Within DFT (r2SCAN), NaCuBrI (P3m1, trigonal) (remark: without LO-TO splitting) is found to have a maximum zone-center phonon frequency (no LO-TO splitting) of 189 cm^-1.